{"formula": "monoclinic Rb₄Fr₂I₅Br", "sg": "C2/m, No. 12", "xc": "DFT (PBEsol)", "remark": "doubtful", "directionally averaged hole effective mass (harmonic mean) [m_0]": 1.223}
{"formula": "tetragonal AlB₂N₂P", "sg": "I-4m2, No. 119", "xc": "DFT-LDA", "directionally averaged hole effective mass (harmonic mean) [m_0]": 0.398, "modulus of rigidity (Hill average) [GPa]": 174.1, "polycrystalline Young's modulus (Hill) [GPa]": 414.2, "elastic tensor component C11 [GPa]": 489.8, "elastic tensor component C12 [GPa]": 29.18}
{"formula": "trigonal ZnCd₅S₄Te₂", "sg": "P3m1, No. 156", "xc": "DFT (r2SCAN)", "remark": "doubtful: the gap is so narrow that the bands may be inverted", "directionally averaged hole effective mass (harmonic mean) [m_0]": 0.263}
{"formula": "monoclinic Tl₃KF₄", "sg": "Pm, No. 6", "xc": "DFT (r2SCAN)", "remark": "doubtful", "directionally averaged hole effective mass (harmonic mean) [m_0]": 1.826}
{"formula": "monoclinic InSbS₃", "sg": "C2/m, No. 12", "xc": "rVV10", "remark": "doubtful", "directionally averaged hole effective mass (harmonic mean) [m_0]": 0.832}
{"formula": "cubic SnCdCs₂I₆", "sg": "Fm-3m, No. 225", "xc": "WC", "directionally averaged hole effective mass (harmonic mean) [m_0]": 0.427}
{"formula": "AlVO4", "sg": "F-43m", "xc": "DFT (r2SCAN)", "remark": "doubtful", "directionally averaged hole effective mass (harmonic mean) [m_0]": 1.806}
{"formula": "cubic RbLiTe", "sg": "F-43m, No. 216", "xc": "DFT (PBEsol)", "remark": "doubtful", "directionally averaged hole effective mass (harmonic mean) [m_0]": 7.798}
{"formula": "tetragonal LuYPAsO₈", "sg": "I-4m2, No. 119", "xc": "DFT (r2SCAN)", "directionally averaged hole effective mass (harmonic mean) [m_0]": 3.303}
{"formula": "rhombohedral Sn₃S₅Se", "sg": "R3, No. 146", "xc": "r²SCAN+rVV10", "directionally averaged hole effective mass (harmonic mean) [m_0]": 1.075}
{"formula": "rhombohedral ScKTe₂", "sg": "R-3m, No. 166", "xc": "DFT (PBEsol)", "directionally averaged hole effective mass (harmonic mean) [m_0]": 0.265, "modulus of rigidity (Hill average) [GPa]": 19.87, "polycrystalline Young's modulus (Hill) [GPa]": 49.64, "elastic tensor component C11 [GPa]": 62.64, "elastic tensor component C12 [GPa]": 17.61}
{"formula": "orthorhombic BiZn₃Sr₃Na₃As₂", "sg": "Imm2, No. 44", "xc": "r²SCAN+D4", "remark": "doubtful", "directionally averaged hole effective mass (harmonic mean) [m_0]": 0.226}